Task: estimate the PBEsol on HSE06 geometries result for S on N's site next to Si on Al's site in wurtzite AlN in P63mc (charge +1, spin 1/2, about Cs symmetry, nucleus: Al with 4 N at 1.89 to 1.93 Å, 3.28 Å from the atom with the most spin) (remark: the sign means little, as η is near 1).
Answer: ²⁷Al C_Q -1.91 MHz